{"formula": "cobalt disilicide", "sg": "Fm-3m, #225", "case": "random substitution of cobalt by argon, c = 5.8/100 per lattice site, or 17% relative to Co sites only", "xc": "PBEsol", "remark": "the lattice partly rebuilt itself on relaxing; a cell changed shape, which a film might not allow", "typical distance from Ar to the nearest Ar [Å]": 3.11, "typical distance from Ar to the nearest Co [Å]": 3.32, "typical distance from Ar to the nearest Si [Å]": 2.71, "typical distance from Co to the nearest Co [Å]": 3.66, "typical distance from Co to the nearest Si [Å]": 2.23, "typical distance from Si to the nearest Si [Å]": 2.46}